DFT results

We ran LDA on CrAl in Cmcm (remark: doubtful: it includes the strain energy of another functional's geometry) and found that its formation energy from the elements is 0.1 eV/atom.

We ran HISS on ordered Mg$_{0.25}$Cd$_{0.75}$S in R3m (-1.5% biaxial strain in the (10-10) plane) and found that its lowest Γ-point phonon frequency excluding acoustic modes (imaginary reported as negative) is 35.63 cm-1.

When In2AlP3 in P-3m1 (-3% biaxial strain in the (0001) plane) is calculated with GGA-PBEsol, the ρλ along the c-axis is 13.01 10⁻¹⁶ Ω m², the elastic strain energy is 15.13 meV/atom and the average in-plane stress (σ$_{xx}$ + σ$_{yy}$)/2 (tensile > 0) is -4.189 GPa.

We ran r2SCAN+rVV10 on Zn4CsP2As in P4/mmm and found that its orientationally averaged effective hole mass (harmonic average) is 0.328 m0.

We ran vdW-DF3-opt1 on krypton in P6$_{3}$/mmc (at 2 GPa) (remark: without LO-TO splitting) and found that its highest Γ-point phonon frequency is 98 cm-1.

When ordered Sn$_{0.5}$Ge$_{0.25}$Si$_{0.25}$ in R3m (+3% biaxial strain in the (0001) plane, other dimensions held) is calculated with TPSS, the theoretical energy gap is 0.0 eV.

We ran GGA-PBEsol on orthorhombic lanthanum yttriate (+2.4% biaxial strain in the (001) plane) and found that its lowest Γ-point phonon frequency excluding acoustic modes (imaginary reported as negative) is 78.79 cm-1, its average ε$_{∞}$ is 4.637 and its n$_{avg}$ (long-wavelength limit, mean over directions) is 2.153.

When Sc3In3HfSe8 in R-3m is calculated with GGA-PBEsol, the K$_{0}$ is 40 GPa.